When B2 HfCo (Pm-3m) is calculated with r2SCAN, the magnetization is 0.35 T and the spin polarisation P(EF) is 63 %.

When monoclinic Co4Si5 (P21/m) is calculated with r2SCAN, the intraband plasma frequency is 3.03 eV, the r.m.s. Fermi speed is 4.70 ×10⁵ m/s, the product of electrical resistivity ρ and carrier mean free path λ is 25.9 ×10⁻¹⁶ Ω m², the minimum plasma energy ħω_p is 1.57 eV, the ωp,max is 4.36 eV and the resistivity × MFP along the best axis is 12.8 ×10⁻¹⁶ Ω m².

When Sc2VB6 (P6/mmm) is calculated with r2SCAN, the ρλ along the worst axis is 25.5 ×10⁻¹⁶ Ω m².

Experimentally, FeTaO4 (P42/mnm) has a Néel temperature of 180 K and a Curie-Weiss temperature of -456 K. We ran r2SCAN+U on FeTaO4 (Cmmm) and found that its TN is 64 K, its magnetic ordering temperature in the mean-field approximation is 82 K, its Weiss temperature θW is -65 K, its magnon bandwidth W is 11 meV, its largest spin-wave velocity is 5.8 km/s and its min. magnon speed is 2.9 km/s.

We ran r2SCAN on orthorhombic ZrAl2Si (Cmcm) and found that its ρλ along the worst axis is 33.8 ×10⁻¹⁶ Ω m².

When tetragonal Nb2CoPd (P4/mmm) is calculated with r2SCAN, the C11 is 286 GPa, the C12 is 124 GPa, the C13 is 153 GPa, the C33 is 308 GPa, the C44 is 102 GPa and the C66 is 28.1 GPa.

When orthorhombic AgPdSbS3 (P212121) is calculated with r2SCAN, the VB1–VB2 splitting is 0.00 eV.

When tetragonal LaGa2Al2 (I4/mmm) is calculated with r2SCAN, the unscreened free-carrier plasma energy ħω_p is 5.24 eV, the lowest of the three principal unscreened plasma energies is 4.79 eV, the energy of the lowest plasmon mode is 13.70 eV, the plasmonic figure of merit −ε′/ε″ at 633 nm is 0.20, the absorptance averaged over the solar spectrum in the opaque limit is 37 % and the visible transmittance T_vis at a film thickness of 10 nm is 19 %.